1. IrGa2Al (Cmcm): r2SCAN meta-GGA interband ε2 (3 eV) 17, interband ε2 (5 eV) 12
2. NdRh2Ge2 (I4/mmm, no. 139): r2SCAN meta-GGA interband ε2 (0.5 eV) 49, interband ε2 (0.75 eV) 34, interband ε2 (1 eV) 29, interband ε2 (1.25 eV) 23, interband ε2 (1.5 eV) 18, interband ε2 (2 eV) 15
3. LaIr3Si2 (Imma, no. 74): r2SCAN meta-GGA interband ε2 (0.5 eV) 37, interband ε2 (0.75 eV) 25, interband ε2 (1 eV) 20, interband ε2 (1.25 eV) 24, interband ε2 (1.5 eV) 22, interband ε2 (2 eV) 18
4. Nb9Ni4Ge (I4/mcm, no. 140): r2SCAN meta-GGA interband ε2 (0.5 eV) 122, interband ε2 (0.75 eV) 98, interband ε2 (1 eV) 68, interband ε2 (1.25 eV) 54, interband ε2 (1.5 eV) 40, interband ε2 (2 eV) 30
5. ordered Sn0.125Ge0.875 (P-43m, no. 215): r2SCAN meta-GGA interband ε2 (0.5 eV) 3.3, interband ε2 (0.75 eV) 3.4, interband ε2 (1 eV) 3.7, interband ε2 (1.25 eV) 5.4, interband ε2 (1.5 eV) 13, interband ε2 (2 eV) 15
6. MoRh5Zn4 (P4/mmm, no. 123): r2SCAN meta-GGA interband ε2 (3 eV) 15, interband ε2 (5 eV) 6.2
7. ScZn2Al (Amm2, no. 38): r2SCAN meta-GGA interband ε2 (0.5 eV) 56, interband ε2 (0.75 eV) 49, interband ε2 (1 eV) 43, interband ε2 (1.25 eV) 31, interband ε2 (1.5 eV) 29, interband ε2 (2 eV) 19
8. CaAg3 (Pmmn, no. 59): r2SCAN meta-GGA interband ε2 (0.5 eV) 76, interband ε2 (0.75 eV) 41, interband ε2 (1 eV) 35, interband ε2 (1.25 eV) 20, interband ε2 (1.5 eV) 13, interband ε2 (2 eV) 5.1
9. Ni2CuBi4 (Cmcm): r2SCAN+rVV10 interband ε2 (0.5 eV) 45, interband ε2 (0.75 eV) 31, interband ε2 (1 eV) 31, interband ε2 (1.25 eV) 30, interband ε2 (1.5 eV) 26, interband ε2 (2 eV) 20
10. Ni2RuIr (I-4m2, no. 119): r2SCAN meta-GGA interband ε2 (0.5 eV) 85, interband ε2 (0.75 eV) 70, interband ε2 (1 eV) 69, interband ε2 (1.25 eV) 61, interband ε2 (1.5 eV) 67, interband ε2 (2 eV) 50
11. La2MgZn4Ge3 (P-4m2, no. 115): r2SCAN meta-GGA interband ε2 (3 eV) 22, interband ε2 (5 eV) 7.3
12. Sc2ZnAl3 (Pmm2, no. 25): r2SCAN meta-GGA interband ε2 (0.5 eV) 34, interband ε2 (0.75 eV) 32, interband ε2 (1 eV) 27, interband ε2 (1.25 eV) 27, interband ε2 (1.5 eV) 24, interband ε2 (2 eV) 18